{"formula": "SnO₂(110) (rutile, clean surface)", "case": "surface Sn atom (bonded to 5 O, and to F of the adsorbate; 1.5 Å below the adsorbate-free surface's top heavy atom) beside reacted MoF6 (split into F5Mo (on O and Sn) and F (on Sn)), adsorbed at a surface density of 0.78 × 10¹⁴ per cm²", "xc": "r2SCAN+rVV10", "remark": "other products may be lower", "shortest Sn–O bond length [Å]": 2.03, "distance from Sn to its farthest bonded O neighbor [Å]": 2.08, "bond length between surface Sn and adsorbate F [Å]": 2.12}